Relaxed structures from a DFT study of these cases:
- C on O's site with added H near the interface of amorphous HfO2 on amorphous InGaZnO4
- C on O's site near the interface of amorphous HfO2 on amorphous InGaZnO4

They can include metastable forms and reference structures, such as a clean host or a free molecule. Learned potentials proposed many of the starting structures, and made any amorphous part.

A periodic cell (CGa20HHf40In20O159Zn20, charge +2, net moment 1 μB), relaxed in HSE06:
261
Lattice="11 0 0 0 11 0 0 0 26.3517" pbc="T T T"
O 7.899 1.1 0.065
O 6.028 8.453 0.097
In 1.693 9.346 0.283
O 4.387 5.763 0.419
O 5.175 0.145 0.53
O 3.418 8.31 0.674
Ga 0.774 4.365 0.752
O 10.309 5.614 0.876
Zn 5.214 2.092 1.045
In 9.551 2.121 0.975
O 0.175 7.983 1.157
Zn 6.969 7.504 1.545
O 7.644 9.805 1.508
O 7.163 5.437 1.659
In 4.848 9.586 1.831
In 9.683 9.553 1.901
O 0.733 10.308 1.898
In 1.869 1.062 1.958
O 0.727 2.86 2.016
O 1.817 5.41 1.965
Zn 7.238 0.597 2.074
O 3.627 2.182 2.232
In 3.623 6.636 2.172
Ga 8.961 5.519 2.254
O 8.757 7.466 2.304
O 6.602 2.412 2.397
Ga 0.652 6.806 2.505
O 9.233 0.867 2.703
O 9.219 3.679 2.67
O 5.357 7.754 2.738
O 3.218 10.464 2.824
Zn 2.92 3.827 2.861
Zn 6.208 4.217 2.895
O 2.004 7.843 3.146
O 4.513 4.931 3.428
O 5.863 10.828 3.444
O 10.462 5.949 3.641
Ga 1.677 9.635 3.595
Zn 4.26 0.951 3.707
In 0.092 3.871 3.828
Zn 8.16 2.424 3.858
O 10.292 9.284 3.948
O 1.238 0.596 4.123
O 7.723 5.935 4.477
In 9.119 7.599 4.521
In 10.203 0.358 4.609
O 2.001 4.06 4.561
In 5.851 7.112 4.644
Ga 6.841 10.345 4.893
O 6.787 3.25 5.019
O 3.765 6.889 4.981
O 7.273 8.604 5.017
O 10.228 2.591 5.188
O 8.192 0.615 5.281
O 3.779 1.69 5.408
In 3.686 4.857 5.473
O 2.129 9.448 5.458
Ga 7.316 4.776 5.866
In 2.059 0.624 6.094
Zn 5.462 2.166 6.068
O 5.711 5.61 6.244
Ga 3.093 8.053 6.178
O 6.027 0.072 6.405
O 9.934 7.504 6.465
O 10.984 10.698 6.483
Zn 0.456 8.762 6.676
Ga 10.647 2.991 6.936
O 4.773 8.54 6.87
Ga 7.75 0.946 7.119
O 0.134 4.716 7.274
O 8.428 4.786 7.33
O 1.854 7.394 7.349
O 3.383 4.408 7.457
Ga 9.815 6.021 7.495
O 1.028 1.882 7.627
Zn 5.7 6.984 7.628
Ga 4.899 10.216 7.566
O 6.511 2.268 7.705
O 9.226 2.096 7.777
O 3.174 10.831 7.758
Zn 1.803 5.527 7.905
O 8.454 10.569 8.153
In 10.446 0.332 8.39
O 7.35 7.09 8.595
O 0.746 9.548 8.822
In 7.876 3.441 8.958
Ga 4.289 4.523 9.117
O 4.604 6.425 9.108
Zn 2.092 2.203 9.176
O 10.371 6.541 9.227
In 7.88 8.93 9.161
O 5.688 10.633 9.174
Ga 2.47 10.081 9.309
Zn 5.495 1.602 9.395
O 3.927 2.736 9.656
O 6.137 4.417 9.862
O 2.459 5.394 9.858
Ga 0.084 8.175 9.87
O 3.737 8.936 9.987
O 7.209 1.926 10.291
Ga 3.274 7.12 10.31
O 2.343 0.507 10.425
O 10.222 0.781 10.356
O 9.274 3.84 10.501
In 6.349 6.446 10.512
O 9.505 8.84 10.51
Ga 9.724 5.593 10.694
Ga 5.237 9.748 10.796
O 1.355 2.819 10.931
O 1.532 7.792 10.924
O 6.665 8.588 10.861
In 8.423 0.611 11.265
Ga 1.718 4.553 11.348
Zn 0.723 0.43 11.524
O 8.248 6.305 11.494
O 4.529 6.776 11.686
O 5.16 1.421 11.829
In 3.202 2.099 11.814
Zn 6.609 3.063 11.856
O 0.115 5.279 11.864
C 5.367 0.139 12.171
O 3.312 4.217 12.276
In 10.031 3.168 12.437
In 8.715 8.275 12.419
O 0.669 9.891 12.685
Ga 1.175 8.18 12.77
O 8.4 10.324 12.835
O 8.081 2.02 12.857
O 10.879 1.402 13.081
O 6.225 4.412 13.147
Ga 3.849 5.802 13.054
H 5.376 10.946 13.249
O 10.532 7.451 13.285
O 2.17 6.723 13.41
Zn 7.754 5.628 13.483
O 2.747 1.002 13.567
O 1.001 3.811 13.702
O 7.45 7.474 13.786
Zn 10.292 10.575 13.816
O 9.368 4.552 13.888
Hf 0.311 5.695 14.119
O 4.226 8.563 14.258
Zn 6.091 8.566 14.291
Hf 7.44 0.885 14.506
Zn 3.272 10.293 14.502
Hf 1.278 2.008 14.565
O 4.364 5.733 14.819
O 5.641 2.084 14.92
Hf 5.661 4.183 15.14
O 1.829 8.963 15.139
O 6.479 10.262 15.258
O 9.049 10.867 15.256
Hf 3.146 7.416 15.612
O 10.697 2.695 15.711
O 1.663 5.899 15.744
O 0.662 0.336 15.753
O 8.198 2.244 15.798
O 7.252 5.118 15.819
O 10.164 5.913 15.808
O 2.621 2.591 15.997
Hf 9.213 4.122 16.03
O 4.129 10.738 16.263
Hf 9.835 1.112 16.581
Hf 4.454 1.647 16.577
Hf 0.954 9.627 16.902
O 5.015 3.69 16.971
O 4.472 8.026 17.119
O 7.212 8.01 17.085
Hf 5.826 9.585 17.123
O 10.48 8.16 17.15
Hf 0.462 6.344 17.37
O 2.029 7.828 17.388
O 0.009 4.24 17.513
Hf 1.887 3.415 17.716
Hf 7.188 6.021 17.842
O 8.592 4.613 17.887
O 10.249 10.56 17.882
O 5.767 1.292 18.048
Hf 8.863 8.793 18.226
O 2.166 10.34 18.312
O 9.316 1.957 18.361
O 7.5 10.295 18.372
O 3.434 2.268 18.454
O 2.125 5.242 18.538
O 0.966 2.113 18.871
O 5.931 5.153 18.976
Hf 3.308 8.538 18.978
O 4.985 9.801 18.977
Hf 5.276 3.241 19.107
O 8.256 7.111 19.192
Hf 10.023 3.742 19.289
O 10.652 6.059 19.324
Hf 9.736 0.468 19.751
Hf 2.533 0.834 19.783
O 1.421 7.987 19.795
Hf 6.223 0.26 19.897
O 9.827 9.205 20.011
O 6.822 2.521 20.198
O 3.765 6.979 20.223
O 8.674 4.684 20.444
Hf 1.508 5.986 20.355
O 4.532 1.271 20.496
O 0.553 0.225 20.68
O 2.95 9.918 20.695
O 9.767 2.239 20.814
O 4.318 3.915 20.773
O 0.512 4.155 20.769
O 8.081 0.146 20.869
Hf 9.284 6.549 20.925
Hf 0.665 9.203 21.201
O 2.304 2.068 21.446
O 5.96 9.941 21.595
Hf 7.536 3.619 21.749
Hf 4.461 5.754 21.754
O 0.088 7.079 21.795
Hf 0.426 2.402 21.926
O 7.986 7.807 21.85
O 6.439 5.322 22.091
O 2.386 5.863 22.157
Hf 4.139 2.401 22.35
Hf 4.087 9.422 22.397
Hf 7.911 9.751 22.392
O 10.073 9.586 22.629
O 2.036 8.723 22.686
O 8.841 5.512 22.806
O 3.994 0.338 22.944
O 6.162 2.515 22.918
O 4.915 7.488 22.953
O 4.085 4.315 23.247
O 8.727 2.882 23.251
O 0.573 0.883 23.499
Hf 7.218 6.737 23.502
Hf 1.445 6.995 23.524
O 0.398 3.47 23.607
O 8.477 0.109 24.021
O 7.189 8.765 24.08
O 3.234 2.197 24.377
Hf 9.628 4.435 24.388
Hf 10.376 10.466 24.435
O 6.095 0.374 24.623
Hf 7.336 2.014 24.569
O 0.012 6.054 24.626
O 3.946 9.372 24.565
O 5.824 5.934 24.797
O 2.902 6.404 24.756
Hf 4.109 0.354 24.989
O 0.57 8.666 24.952
Hf 1.16 2.093 25.053
Hf 3.894 4.388 25.223
O 8.455 6.398 25.176
Hf 4.537 7.489 25.315
O 8.108 3.688 25.534
O 5.462 3.159 25.802
Hf 7.259 10.054 25.777
Hf 10.091 7.302 25.901
O 9.258 9.267 25.894
O 10.788 0.797 25.98
O 10.638 3.325 25.972
O 2.164 3.748 26.048
O 2.355 0.424 26.182
Zn 6.713 4.867 26.217

A periodic cell (CGa20HHf40In20O159Zn20, charge +2, net moment 1 μB), relaxed in HSE06:
261
Lattice="11 0 0 0 11 0 0 0 26.3517" pbc="T T T"
O 7.859 1.065 0.068
O 6.017 8.395 0.094
In 1.675 9.308 0.263
O 4.334 5.711 0.41
O 5.164 0.069 0.474
O 3.401 8.282 0.647
Ga 0.788 4.323 0.716
O 10.297 5.564 0.843
In 9.528 2.107 0.944
Zn 5.194 2.007 1.013
O 0.161 7.941 1.134
O 7.614 9.774 1.518
Zn 6.952 7.484 1.567
O 7.15 5.412 1.686
In 4.818 9.56 1.826
In 1.841 1.028 1.931
O 1.801 5.377 1.931
In 9.662 9.526 1.892
O 0.708 10.278 1.865
O 0.696 2.825 1.981
Zn 7.23 0.565 2.107
O 3.605 2.138 2.192
Ga 8.961 5.487 2.238
In 3.598 6.613 2.159
O 8.748 7.438 2.306
O 6.563 2.384 2.392
Ga 0.634 6.763 2.487
O 9.223 0.837 2.674
O 9.189 3.639 2.666
O 5.326 7.732 2.738
Zn 2.9 3.789 2.818
O 3.182 10.433 2.813
Zn 6.171 4.191 2.899
O 1.974 7.821 3.113
O 4.475 4.905 3.409
O 5.825 10.816 3.46
O 10.436 5.906 3.614
Ga 1.627 9.61 3.588
Zn 4.207 0.926 3.707
In 0.056 3.82 3.823
Zn 8.109 2.415 3.862
O 10.273 9.277 3.945
O 1.213 0.589 4.099
O 1.97 4.012 4.509
O 7.672 5.932 4.514
In 9.082 7.582 4.509
In 10.176 0.359 4.608
In 5.794 7.129 4.668
Ga 6.796 10.342 4.923
O 3.695 6.881 4.955
O 7.243 8.606 4.993
O 6.747 3.235 5.055
O 8.141 0.648 5.248
O 10.207 2.571 5.224
O 3.748 1.677 5.406
In 3.627 4.851 5.429
O 2.024 9.413 5.45
Ga 7.248 4.776 5.897
In 1.995 0.655 6.105
Zn 5.431 2.126 6.081
Ga 3.017 8.036 6.167
O 5.639 5.613 6.257
O 9.898 7.492 6.44
O 6.027 0.038 6.479
O 10.949 10.794 6.507
Zn 0.36 8.818 6.659
O 4.739 8.513 6.79
Ga 10.639 2.975 6.981
Ga 7.785 0.973 7.1
O 0.024 4.739 7.204
O 3.243 4.419 7.383
O 8.255 4.853 7.438
O 1.811 7.422 7.399
Ga 9.702 6.026 7.488
Zn 5.698 7.014 7.616
Ga 4.881 10.132 7.6
O 1.007 1.904 7.736
O 6.487 2.228 7.747
O 3.163 10.773 7.664
O 9.18 2.149 7.85
Zn 1.67 5.534 7.869
O 8.5 10.586 8.083
In 10.427 0.417 8.511
O 7.254 7.339 8.667
O 0.611 9.55 8.758
Ga 4.125 4.565 9.018
In 7.722 3.423 9.063
O 4.557 6.407 9.053
O 10.311 6.531 9.2
Ga 2.374 10.035 9.164
Zn 5.381 1.461 9.274
In 7.73 9.194 9.348
O 5.557 10.501 9.321
Zn 2.121 2.196 9.393
O 3.997 2.792 9.61
O 2.389 5.338 9.822
Ga 0.005 8.153 9.793
O 3.607 8.846 9.822
O 6.046 4.515 9.96
Ga 3.17 7.051 10.21
O 2.267 0.442 10.255
O 9.214 3.886 10.425
O 6.806 2.005 10.523
In 6.335 6.539 10.475
O 10.108 0.846 10.581
O 9.522 8.887 10.572
Ga 9.797 5.576 10.715
O 1.002 2.933 10.837
O 1.46 7.784 10.853
Ga 4.952 9.457 10.953
O 6.589 8.581 11.053
In 8.088 0.487 11.272
Ga 1.783 4.434 11.449
Zn 0.871 0.39 11.5
O 8.299 6.338 11.49
In 5.37 3.278 11.64
O 4.455 6.977 11.647
In 10.14 2.71 11.906
O 0.218 5.453 11.864
O 3.549 4.402 12.066
In 8.792 8.321 12.418
Ga 1.252 8.158 12.663
O 4.702 9.886 12.692
O 1.185 9.942 12.785
C 4.597 1.625 12.948
O 8.45 1.83 12.878
Ga 3.867 5.921 13.024
O 7.948 10.222 12.995
O 0.365 1.45 13.138
H 5.26 0.783 13.174
O 6.194 4.525 13.159
Zn 7.89 5.438 13.227
O 3.449 1.49 13.402
O 10.606 7.594 13.368
O 1.421 4.061 13.529
O 2.251 6.834 13.503
Zn 6.257 9.075 13.714
O 7.549 7.486 13.832
O 9.56 4.535 13.909
Hf 0.296 5.713 14.037
Zn 0.067 10.683 14.106
Zn 3.56 9.946 14.295
Hf 1.682 2.343 14.368
Hf 7.888 0.813 14.561
O 4.283 5.662 14.816
O 4.789 8.391 15.027
O 5.9 2.249 15.083
Hf 5.729 4.289 15.18
O 2.128 8.921 15.208
O 9.562 10.958 15.239
O 6.771 10.344 15.393
Zn 8.381 7.197 15.491
O 7.409 5.248 15.632
O 1.104 0.386 15.732
O 8.714 2.285 15.768
O 0.356 2.907 15.771
O 3.076 2.852 15.81
O 1.573 5.767 15.817
O 10.048 6.138 15.792
Hf 3.189 7.237 15.771
Hf 9.224 4.205 16.041
O 4.231 10.801 16.059
Hf 4.629 1.623 16.572
Hf 10.368 1.275 16.675
Hf 5.64 9.278 16.707
Hf 1.101 9.638 16.889
O 7.316 7.901 16.968
O 10.48 8.224 17.139
O 5.471 4.163 17.211
Hf 1.817 3.474 17.402
Hf 0.416 6.405 17.424
O 4.502 7.585 17.415
O 2.019 7.788 17.427
O 10.8 4.328 17.528
O 8.329 4.603 17.873
O 10.463 10.614 17.865
Hf 6.841 5.922 18.049
O 5.855 1.439 18.078
O 2.353 10.305 18.232
O 1.004 1.94 18.329
O 9.355 1.969 18.316
O 3.451 2.419 18.287
Hf 8.876 8.738 18.308
O 1.995 5.21 18.535
O 7.867 10.414 18.587
O 5.147 9.793 18.663
Hf 3.403 8.545 19.058
Hf 5.223 3.258 19.192
O 8.032 7.116 19.226
Hf 9.811 3.763 19.286
O 10.502 6.12 19.31
O 5.75 5.319 19.534
Hf 9.576 0.433 19.668
Hf 2.519 0.872 19.657
Hf 6.234 0.209 19.823
O 1.554 7.864 19.857
O 9.882 9.023 20.007
O 6.799 2.541 20.221
O 4.497 1.283 20.355
O 8.544 4.725 20.45
Hf 1.3 5.827 20.385
O 0.477 0.221 20.545
O 4.193 7.586 20.618
O 2.924 10 20.617
O 0.39 4.027 20.657
O 9.659 2.213 20.775
O 4.158 3.86 20.798
O 8.036 0.172 20.961
Hf 9.177 6.59 20.959
Hf 0.683 9.195 21.149
O 2.22 2.035 21.329
O 5.938 9.905 21.499
Hf 4.577 5.748 21.618
Hf 7.516 3.566 21.803
O 0.052 6.979 21.784
Hf 0.339 2.25 21.895
O 7.913 7.808 21.892
O 2.466 5.937 21.99
O 6.437 5.244 22.207
Hf 4.08 2.354 22.328
Hf 4.11 9.249 22.277
Hf 7.856 9.763 22.432
O 2.018 8.694 22.623
O 10.056 9.563 22.581
O 3.982 0.244 22.845
O 8.835 5.489 22.806
O 6.107 2.466 22.903
O 5.009 7.386 23.075
O 4.075 4.302 23.209
O 8.678 2.839 23.301
O 0.555 0.812 23.444
O 0.363 3.398 23.527
Hf 1.463 6.958 23.477
Hf 7.175 6.71 23.558
O 8.465 0.064 24.039
O 7.176 8.745 24.112
O 3.205 2.125 24.29
Hf 9.62 4.402 24.39
Hf 10.351 10.408 24.42
O 3.933 9.279 24.485
O 6.075 0.319 24.58
Hf 7.252 2.006 24.615
O 0.026 6.008 24.588
O 2.895 6.345 24.701
Hf 4.08 0.248 24.88
O 5.83 5.838 24.863
O 0.568 8.611 24.909
Hf 1.153 2.047 25.006
Hf 3.917 4.351 25.177
O 8.458 6.35 25.185
Hf 4.532 7.429 25.31
O 8.134 3.642 25.596
O 5.482 3.069 25.75
Hf 7.228 10.023 25.793
O 10.769 0.767 25.929
O 10.658 3.287 25.929
Hf 10.103 7.26 25.875
O 9.254 9.224 25.899
O 2.174 3.688 25.997
O 2.341 0.373 26.115
Zn 6.735 4.816 26.258

A periodic cell (CGa20HHf40In20O159Zn20, charge +1), relaxed in HSE06:
261
Lattice="11 0 0 0 11 0 0 0 26.3517" pbc="T T T"
O 7.885 1.05 0.056
O 6.056 8.413 0.112
In 1.724 9.32 0.241
O 4.378 5.721 0.424
O 5.19 0.09 0.473
Ga 0.883 4.333 0.728
O 3.434 8.276 0.659
In 9.538 2.151 0.874
O 10.409 5.614 0.883
Zn 5.225 2.028 0.994
O 0.202 7.975 1.125
O 7.676 9.776 1.517
Zn 6.981 7.484 1.582
O 7.199 5.42 1.676
In 4.846 9.554 1.796
In 1.888 1.036 1.897
In 9.711 9.525 1.862
O 0.746 10.294 1.861
Zn 7.267 0.59 2.038
O 0.801 2.852 2.009
O 1.856 5.37 1.99
O 3.653 2.141 2.203
Ga 9.015 5.511 2.211
In 3.64 6.599 2.18
O 8.784 7.44 2.319
O 6.614 2.42 2.352
Ga 0.657 6.766 2.463
O 9.264 3.677 2.619
O 9.249 0.91 2.662
O 5.354 7.738 2.772
O 3.214 10.428 2.809
Zn 2.95 3.77 2.9
Zn 6.19 4.215 2.874
O 1.994 7.819 3.12
O 5.865 10.835 3.381
O 4.512 4.884 3.465
O 10.476 5.928 3.64
Ga 1.652 9.609 3.564
Zn 4.235 0.909 3.689
Zn 8.171 2.449 3.776
In 0.115 3.85 3.798
O 10.285 9.289 3.928
O 1.24 0.589 4.096
O 7.67 5.971 4.545
In 9.111 7.587 4.515
In 10.208 0.369 4.57
O 2.006 3.989 4.602
In 5.798 7.134 4.718
Ga 6.862 10.348 4.811
O 6.829 3.251 5.005
O 3.695 6.813 4.964
O 7.27 8.616 4.995
O 8.199 0.624 5.226
O 10.242 2.617 5.199
O 3.766 1.665 5.397
O 2.056 9.408 5.434
In 3.641 4.812 5.553
Zn 5.492 2.139 5.948
Ga 7.278 4.785 5.893
In 2.012 0.622 6.077
Ga 2.994 7.991 6.126
O 6.001 0.078 6.295
O 5.642 5.563 6.299
O 9.9 7.492 6.475
O 10.959 10.741 6.489
O 4.739 8.451 6.747
Zn 0.386 8.779 6.72
Ga 10.655 3.016 6.946
Ga 7.787 0.958 7.046
O 0.083 4.733 7.41
O 8.35 4.836 7.396
O 1.817 7.389 7.38
Ga 4.845 10.155 7.369
O 1.017 1.898 7.632
O 6.521 2.257 7.634
O 3.309 4.47 7.585
Ga 9.769 6.051 7.561
Zn 5.537 6.913 7.711
O 3.127 10.719 7.68
O 9.206 2.136 7.78
Zn 1.749 5.567 8.07
O 8.458 10.59 8.09
In 10.425 0.361 8.435
O 7.213 7.18 8.627
O 0.602 9.489 8.794
In 7.802 3.419 8.942
O 5.713 10.527 8.951
Zn 5.485 1.506 9.178
Zn 2.05 2.17 9.218
In 7.733 9.045 9.153
Ga 2.359 9.972 9.22
Ga 4.177 4.506 9.284
O 4.528 6.401 9.277
O 10.273 6.607 9.313
O 3.969 2.625 9.585
O 3.635 8.857 9.932
O 6.101 4.447 10.004
Ga 10.959 8.254 10.019
O 2.41 5.346 10.115
O 2.189 0.407 10.284
O 7.011 1.881 10.324
O 10.132 0.906 10.387
In 6.336 6.56 10.545
Ga 3.157 7.095 10.532
O 9.343 8.957 10.536
O 8.97 3.919 10.612
Ga 5.088 9.832 10.589
Ga 9.623 5.646 10.767
O 6.523 8.705 10.884
O 1.462 2.674 11.01
O 1.43 7.9 11.068
In 8.372 0.719 11.349
Zn 0.697 0.655 11.611
O 8.192 6.428 11.587
In 3.493 1.771 11.679
Zn 6.695 3.384 11.71
Ga 1.719 4.349 11.665
O 10.991 5.155 11.887
O 4.513 6.84 11.887
C 4.954 0.125 12.027
H 5.936 0.563 12.22
O 3.526 3.942 12.174
In 9.772 3.287 12.529
In 8.675 8.46 12.49
O 0.216 9.952 12.555
O 7.857 2.194 12.875
Ga 4.435 5.318 12.905
Ga 1.03 8.356 12.961
O 8.112 10.505 12.954
O 6.167 4.616 13.145
O 4.627 10.213 13.087
O 10.679 1.609 13.203
O 2.389 0.99 13.304
O 10.397 7.476 13.336
O 2.006 6.749 13.468
O 1.172 3.954 13.612
Zn 5.66 8.661 13.564
Zn 7.715 5.881 13.736
O 7.238 7.735 13.735
Zn 10.214 10.762 13.94
O 9.355 4.675 14.004
Hf 0.234 5.747 14.143
Zn 3.112 10.46 14.282
Hf 1.338 2.164 14.502
Hf 7.362 1.025 14.641
O 4.252 5.582 14.739
O 1.868 8.931 14.7
O 5.6 2.304 15.063
O 4.693 8.342 15.242
Hf 2.992 7.2 15.274
Hf 5.657 4.286 15.399
O 8.893 10.927 15.377
O 0.599 0.344 15.536
O 8.352 2.405 15.721
O 7.321 5.271 15.682
O 1.639 5.727 15.824
O 6.06 10.887 15.761
O 2.804 2.632 15.862
O 10.978 2.827 15.92
O 10.197 6.041 15.916
Hf 9.172 4.308 16.203
O 3.295 10.803 16.176
Hf 9.925 1.177 16.576
Hf 4.503 1.321 16.562
Hf 5.801 9.085 16.804
Hf 1.258 9.783 16.766
O 7.477 8.096 16.94
O 2.373 7.92 17.123
O 10.777 8.287 17.142
O 5.367 4.284 17.324
Hf 1.754 3.379 17.517
Hf 0.587 6.442 17.452
O 10.878 4.367 17.653
O 10.444 10.633 17.817
O 5.046 7.433 17.856
O 8.293 4.654 17.957
O 5.832 1.497 18.06
Hf 6.736 6.139 18.14
Hf 9.015 8.784 18.151
O 9.309 2.003 18.31
O 3.459 2.318 18.28
O 2.176 10.271 18.413
O 5.076 9.942 18.546
O 2.095 5.18 18.555
O 7.935 10.433 18.572
O 1.017 2.012 18.685
Hf 3.514 8.528 19.032
Hf 5.216 3.244 19.167
O 8.108 7.208 19.199
Hf 9.822 3.791 19.307
O 10.573 6.152 19.323
Hf 9.656 0.433 19.661
Hf 2.545 0.865 19.709
O 5.818 5.321 19.676
O 1.646 7.787 19.69
Hf 6.299 0.276 19.773
O 9.967 9.014 19.967
O 6.826 2.52 20.187
O 4.543 1.291 20.384
Hf 1.365 5.789 20.382
O 8.615 4.782 20.526
O 0.505 0.203 20.635
O 2.991 9.943 20.628
O 0.407 4.053 20.725
O 4.252 7.612 20.653
O 9.685 2.221 20.765
O 4.167 3.847 20.798
O 8.098 0.188 20.939
Hf 9.245 6.677 20.914
Hf 0.778 9.147 21.047
O 2.265 2.021 21.398
O 5.987 9.931 21.45
Hf 4.663 5.736 21.593
O 0.148 7.039 21.746
Hf 7.533 3.556 21.755
Hf 0.371 2.248 21.878
O 7.918 7.829 21.867
O 2.54 5.944 21.982
Hf 4.124 2.346 22.328
O 6.504 5.221 22.272
Hf 4.18 9.235 22.257
Hf 7.899 9.779 22.395
O 2.072 8.697 22.598
O 10.079 9.561 22.572
O 4.032 0.234 22.847
O 6.159 2.438 22.891
O 8.941 5.616 22.853
O 5.085 7.39 23.085
O 4.143 4.297 23.211
O 8.706 2.896 23.268
Hf 1.533 6.973 23.448
O 0.599 0.827 23.456
O 0.396 3.398 23.531
Hf 7.249 6.723 23.557
O 8.511 0.106 24.018
O 7.252 8.759 24.112
O 3.26 2.12 24.304
Hf 9.689 4.421 24.353
Hf 10.401 10.42 24.374
O 3.968 9.27 24.499
O 6.121 0.309 24.575
Hf 7.306 1.994 24.58
O 0.095 6.027 24.582
O 2.955 6.35 24.696
Hf 4.125 0.241 24.869
O 5.897 5.851 24.884
O 0.623 8.634 24.894
Hf 1.2 2.069 25
Hf 3.993 4.359 25.173
O 8.506 6.342 25.249
Hf 4.583 7.426 25.306
O 8.243 3.595 25.616
O 5.561 3.081 25.736
Hf 7.285 10.021 25.779
O 10.797 0.809 25.923
O 10.745 3.341 25.941
Hf 10.165 7.275 25.855
O 9.309 9.24 25.885
O 2.257 3.694 26.006
O 2.378 0.375 26.118
Zn 6.848 4.814 26.23
